With r²SCAN, we obtain for NbTaO<sub>5</sub> in Pm, #6 (remark: doubtful: it includes the strain energy of another functional's geometry) an E<sub>form</sub> of -2.91 eV atom⁻¹.